First-principles data

Q: What does HSE06 give for La4AsPTe2 [Pmm2] (-3% biaxial strain in the (001) plane)?
A: The density of states within about 0.2 eV of the Fermi energy is 0.255 states/eV per atom, the E(ε) − E(0) is 23.28 meV per atom and the mean in-plane stress (negative in compression) is -4.148 GPa.

Q: What does PET-MAD-S 1.6 (machine-learned potential) give for BaTeH6 [C2]?
A: The bulk modulus is 19 GPa.

Q: What does PBEsol give for Ba₃Cr₂O₈ [R3̄m]?
A: The net spin moment is 0.15 μB per atom.

Task: estimate the PBEsol result for PdNiCuSn [Pmmm] (+2.4% [001]/[010] shear strain) (remark: without LO-TO splitting).
Answer: highest optical phonon frequency at Γ 232 cm⁻¹

Q: What does optB88-vdW give for In2Al2NAs3 [Amm2] (remark: doubtful: the average over energy may be far from the value at the Fermi level itself, and can even change the other way)?
A: The density of states within about 0.2 eV of the Fermi energy is 0.128 states/eV per atom.

Task: estimate the HSE06 result for ScTiIr₂ [P4/mmm].
Answer: density of states within about 0.2 eV of the Fermi energy 0.285 states/eV per atom and mean Fermi velocity ⟨vF⟩ 7.351 10⁵ m/s

Task: estimate the PET-OMat-S (machine-learned potential) result for TaAu₅ [P6̄2m].
Answer: elastic modulus C44 31.28 GPa, Poisson's ratio (Hill) 0.367, longitudinal sound speed in the polycrystalline material 3.542 km/s, polycrystalline shear wave velocity 1.621 km/s and Debye temperature from elastic constants 208.8 K

Task: estimate the vdW-DF2 result for Co₃Pd₅ [P2/m] (remark: not the ground state).
Answer: net spin moment 0.00 μB per atom